DFT results

We ran DFT-PBEsol on orthorhombic ZnGa3Si4 [Imm2] (lattice fixed to that of ZnGa3Al4) and found that its D(E) averaged from about 0.2 eV below to about 0.2 eV above EF is 0.391 states/eV per atom.
When AuHg2GaS4 [I-42m] is calculated with BLYP, the formation enthalpy is -0.4 eV atom⁻¹.
We ran DFT-PBEsol on MgCdSi2P4 [I-4] and found that its hole conductivity effective mass (directional harmonic mean) is 0.343 mₑ, its GH is 36.23 GPa, its polycrystalline Young's modulus (Hill) is 94.36 GPa, its highest zone-center phonon frequency of the computed cell is 477.3 cm-1, its mixing enthalpy with respect to I-42d CdSiP2 and I-42d MgSiP2 is -1.632 meV atom⁻¹ and its Hill-averaged Poisson ratio is 0.302.
We ran r2SCAN+SOC on trigonal Fr2ZnCdI6 [P-3m1] and found that its cell volume per atom is 43 Å3/atom.
When monoclinic Bi2Sb2SSeTe4 [Cm] (-2% [001] uniaxial strain) is calculated with HSE06+D3(BJ), the calculated minimum direct band gap is 0.811 eV.
We ran r2SCAN+D3(BJ) on ZrSnPtS6 [P3m1] (+0.75% shear strain between [11-20] and [1-100]) and found that its lowest ω_opt(Γ) (< 0 if imaginary) is 24.51 cm-1.
When rhombohedral LaYO2 [R-3m] is calculated with WC (remark: doubtful: it includes the strain energy of another functional's geometry), the formation enthalpy is -3.0 eV atom⁻¹.
When MoPt3 [P63/mmc] is calculated with HISS, the D(E) averaged from about 0.4 eV below to about 0.4 eV above EF is 0.460 states/eV per atom.
When trigonal RbZnLuBr6 [P312] is calculated with DFT-r2SCAN, the lowest ω_opt(Γ) (< 0 if imaginary) is 39.43 cm-1, the mean electronic dielectric constant ε∞ is 2.972, the zero-frequency electronic refractive index (directional average) is 1.724 and the birefringence n∥ − n⊥ relative to the optic axis is -0.144.
We ran DFT-PBEsol on rhombohedral In5As4Sb [R3m] and found that its cell volume per atom is 29 Å3/atom.
We ran DFT-PBEsol on orthorhombic B6N5As [Pmm2] and found that its lowest ω_opt(Γ) (< 0 if imaginary) is 211.3 cm-1.
We ran TASK on Li4TiSnN4 [C2/m] and found that its hole conductivity effective mass (directional harmonic mean) is 0.633 mₑ.
When monoclinic Mg2Hg2S2SeTe [Cm] is calculated with HISS, the calculated band gap is 1.3 eV.
When triclinic BaB2SiS6 [P1] is calculated with DFT-PBEsol, the cell volume per atom is 19 Å3/atom.
When rhombohedral Pb3SnS3Se [R3m] is calculated with DFT-r2SCAN, the formation enthalpy is -0.6 eV atom⁻¹.
We ran DFT-r2SCAN on rhombohedral BaSrSe2O6 [R-3] (+1.5% [1-100] uniaxial strain, lateral dimensions fixed) and found that its nearest-neighbor distance averaged over all atoms is 1.899 Å, its shortest Ba–X distance (X in the first shell) is 2.812 Å and its maximum first-shell Ba–neighbour separation r_max is 2.835 Å.